{"formula": "dried amorphous SiO2, with strained, exposed Si and 1.4 free OH per nm²", "case": "reacted tBuCOOH (split into C5H9O2 (on Si) and H (on O)), coverage 0.69 per nm²", "xc": "r²SCAN on r²SCAN+rVV10 geometries", "remark": "one small patch, and a learned potential made the glass; the surface is metastable, as it has a lower form; other products may be lower", "vacuum level (VL) shift due to the adsorbate, referenced to the adsorbate-free surface [eV]": -0.41}